Calculated properties

MoSi2 thermal ALD using Mo(CO)6 as the first precursor and SiH2I2 as the second, on the Mo/Si-terminated tetragonal MoSi2(110) substrate, doses: 10 Pa for 2 s then 100 Pa for 10 s, with 5 s purges by a mean-field microkinetic model on RPBE//rev-vdW-DF2 (worse than guessing on published processes) (remark: this model missed its lab check; growth from the precursor alone may be false; the model has no sink for the precursor's carbon, so any that stays limits growth; some by-products' volatility is assumed; no growth of MoSi2; that may be false, as this functional puts deposition too far uphill) → net Mo growth per cycle (400 °C) 0.00 atoms/nm², net Si growth per cycle (400 °C) 0.00 atoms/nm²